{"compound": "BaPbScTaO₆", "space_group": "#160", "method": "DFT-r2SCAN", "formation enthalpy [eV/atom]": -3.05}